[HSEsol] Cs20As4PoS15F8 [Cm]: formation energy = -1.52 eV per atom